PET-OMat-S (machine-learned potential) run on Mg₂Au₃Bi (P4/mmm, tetragonal) (remark: without LO-TO splitting) finished: highest phonon wavenumber at q = 0 (without LO–TO splitting) = 247 cm^-1